Computed values

We ran GGA-PBEsol on monoclinic Sc4GeO8 (space group C2/m, #12) and found that its mean distance from the Sc site to its first shell of neighbours is 2.088 Å.
We ran GGA-PBEsol on monoclinic Sc3B5As8 (space group Pm, #6) and found that its mean distance from the Sc site to its first shell of neighbours is 2.611 Å.